orthorhombic AgCuSn2Te4 (Fmm2), 119Sn Mössbauer spectrum by r²SCAN+rVV10 => isomer shift against CaSnO3 or SnO2 (Sn) 2.66 mm/s, quadrupole splitting (Sn) -0.31 mm/s, field gradient Vzz (Sn) 3.49 ×10²¹ V/m², field gradient's asymmetry (Sn) 0.63
trigonal NaMnPuCl6 (P-31c) by r²SCAN+U => volume 26.9 Å³ per atom
hexagonal LaIn2 (P6/mmm) by r2SCAN meta-GGA => plasma frequency 4.18 eV, rms Fermi velocity 5.97 ×10⁵ m/s, resistivity times mean free path 18.0 ×10⁻¹⁶ Ω m², lowest plasma frequency 3.86 eV, highest plasma frequency 4.76 eV, resistivity times mean free path along best axis 14.2 ×10⁻¹⁶ Ω m²
monoclinic UTi3S8 (C2/m) by r²SCAN+rVV10 => states at the Fermi level 0.39 per eV per atom
monoclinic Ti4BBi (P21/m) by r2SCAN meta-GGA => largest spin moment within a sphere 0.58 μB
Mg2Pd21P6 (Fm-3m) by r2SCAN meta-GGA => volume 14.9 Å³ per atom
monoclinic Be2Sn2AsP3 (C2) by r2SCAN meta-GGA => field gradient Vzz (As) -20.3 ×10²¹ V/m², field gradient's asymmetry (As) 0.39, quadrupole coupling size (As) 153 MHz, highest NQR line (As) 78.4 MHz
rhombohedral Ca7SeCl12 (R-3) by r²SCAN+rVV10 => nearest neighbours (Ca–Cl) 2.70 Å, nearest neighbours (Ca–Se) 2.93 Å
tetragonal NiPd2Pt2 (I4/mmm) by r2SCAN meta-GGA (remark: metallic, and in good metals electrons carry most of the heat) => bulk over shear modulus 2.64, longitudinal sound speed 4.63 km/s, transverse sound speed 2.32 km/s, mean sound speed 2.60 km/s, Debye temperature 320 K, minimum lattice thermal conductivity 0.88 W/(m K)
monoclinic Sr2Ir2InSn3 (Cm) by r2SCAN meta-GGA => width of hyperbolic range 0.00 eV, mean interband ε2 from 800 to 2500 nm 24
tetragonal Ti4Nb3Bi (P4/mmm) by r2SCAN meta-GGA => log moment slope with log volume 3.01, hydrostatic bulk modulus 120 GPa
BaSr6Ir (C2/c) by r2SCAN meta-GGA => nearest neighbours (Sr–Ir) 2.92 Å, nearest neighbours (Ba–Sr) 4.39 Å
hexagonal Y6NiIn2 (P-62m) by r2SCAN meta-GGA => nearest neighbours (Y–Ni) 2.80 Å, nearest neighbours (Y–In) 3.26 Å
orthorhombic Pd2Cu2Ag3 (Cmmm) by r2SCAN meta-GGA => electrons per atom (filled shells, Pd 4d) 9.5, band centre from the Fermi level (filled shells, Pd 4d) -2.40 eV, electrons per atom (filled shells, Cu 3d) 9.8, band centre from the Fermi level (filled shells, Cu 3d) -2.33 eV, electrons per atom (filled shells, Ag 4d) 9.9, band centre from the Fermi level (filled shells, Ag 4d) -4.72 eV
triclinic LiNpSn2Cl8 (P-1) by r²SCAN+rVV10 => energy above hull 89 meV/atom, cohesive energy 3.72 eV/atom, density 3.82 g/cm³, formation energy with spin-orbit coupling -1.694 eV/atom
monoclinic Ti4V2O9 (Cc) by HSE06 hybrid DFT => sizes of the largest moments within atomic spheres (V) 2.08 μB, sizes of the largest moments within atomic spheres (Ti) 0.62 μB